Calculated properties

compound; symmetry; case; functional; remark; semilocal electron affinity χ = E_vac − EC [eV]; ionization potential (semilocal DFT) [eV]; lab value
ZnHfN2; P3m1; (11-20) surface; r²SCAN+rVV10; a learned potential puts a cut that couldn't be used 0.16 J/m² lower; 1.75; 4.38; -
CdZn3S4; P-43m; (110) facet; r²SCAN+rVV10; -; 3.96; 6.30; -
chalcopyrite CdGeP2; I-42d; (110) facet; r²SCAN+rVV10; -; 4.05; 5.36; CdGeP2 (chalcopyrite, I-42d): electron affinity 3.98 eV
wolframite InTaO4; P2/c; (010) facet; r²SCAN; -; 2.94; 7.21; -
Ca2ZnS3; Cc; (010) surface; r²SCAN+rVV10; -; 2.82; 5.70; -
Zn3BeTe4; P-43m; (110) facet; r²SCAN+rVV10; -; 3.12; 5.40; -
In2GeSe; I-42d; (110) facet; r²SCAN+rVV10; -; 4.82; 5.04; -
Bi(N3)3; P-1; (010) surface; r²SCAN+rVV10; -; 4.59; 7.30; -